Simulation summary

[DFT-PBEsol] diffusion of hydrogen along the Σ3 (112)[11̄0] symmetrical tilt grain boundary in face-centered cubic copper (remark: the same calculation in r2SCAN missed its lab check): solute segregation energy from the preferred site in bulk copper (negative for binding) = -0.07 eV
[DFT-r2SCAN] boundary diffusion of Zn along the commensurate (coincidence) Cu(111)/3C-SiC(111) interface, Si termination, matched at 13:9 surface cells, rotated by 13.9°, SiC strained by -1.4% and -1.4% (remark: this method missed its lab check; an idealized interface): solute segregation energy from the preferred site in bulk copper (negative for binding) = 0.00 eV